{"formula": "TiSiC₂", "sg": "R3m, #160", "case": "R3m configuration, 50% heteroatomic pairs", "xc": "DFT (PBEsol)", "ΔE relative to the R3m ordered structure (25% unlike pairs) [meV atom⁻¹]": 47.42}
{"formula": "CuPt-type InGaP₂", "case": "R3m configuration, 50% heteroatomic pairs", "xc": "PET-MAD-S 1.6+D3(BJ) (machine-learned potential)", "ΔE relative to the R3m ordered structure (25% unlike pairs) [meV atom⁻¹]": 2.007}
{"formula": "Zn₂SeTe", "sg": "R3m, #160", "case": "R3m configuration, 38% heteroatomic pairs", "xc": "PET-OMat-S (machine-learned potential)", "ΔE relative to the R3m ordered structure (25% unlike pairs) [meV atom⁻¹]": 0.649}
{"formula": "Cd₂STe", "sg": "R3m, #160", "case": "R3m configuration, 50% heteroatomic pairs", "xc": "HSE06 hybrid DFT", "ΔE relative to the R3m ordered structure (25% unlike pairs) [meV atom⁻¹]": 2.636}
{"formula": "Hg₂SSe", "sg": "R3m, #160", "case": "R3m configuration, 12% heteroatomic pairs", "xc": "DFT (PBEsol)", "ΔE relative to the R3m ordered structure (25% unlike pairs) [meV atom⁻¹]": -0.190}
{"formula": "B5P2AsSb2", "sg": "R3m", "case": "R3m order with 12% unlike pairs", "xc": "HSE06 hybrid DFT", "ΔE relative to the R3m ordered structure (25% unlike pairs) [meV atom⁻¹]": 0.296}